Calculated properties

Crystal  Method  Result
Zr₅Si₃ deposited on BP(110)  r²SCAN  interface energy 1.19 J/m²
ZrS₂/CdPSe₃ vdW heterojunction  HSE06 with r2SCAN's spin-orbit shift  calculated lower sheet's gap 2.37 eV; calculated upper sheet's gap 1.98 eV